Formula & System & Theory & Remark & Result \\
\hline
an isolated pair of neutral Mn and Pd atoms & lowest electronic state found, the interaction energy over the bare nuclei's repulsion & scalar-relativistic r²SCAN & not checked against measurements & screening function at r = 2 Å -0.000230 \\
isolated neutral La–Bi atom pair & lowest state found, V(r)/(Z_1Z_2e²/4πε_0r) & scalar-relativistic r²SCAN & not checked against measurements; r2SCAN's free La atom has a configuration that isn't the lowest in CCSD(T); lacks spin-orbit coupling, which matters here & screening function at r = 2 Å 0.000233; screening function at r = 2.2 Å 6.71e-05; screening function at r = 2.4 Å -3.39e-05; screening function at r = 2.6 Å -8.49e-05 \\